c-boron nitride, point defect V<sub>N</sub>, charge +2, spin 1/2, about Td symmetry, nucleus: B with 4 N at 1.54 to 1.61 Å, 2.39 Å from the atom with the most spin, mean of 12 alike | HSE06 | C<sub>Q</sub>(¹¹B) 0.77 MHz | EFG asymmetry parameter η 0.22 | N↑ − N↓ in the atom's Voronoi cell 0.005 electrons | s-orbital spin population in the atom's PAW sphere 0.001 electrons | p-orbital spin population in the atom's PAW sphere 0.003 electrons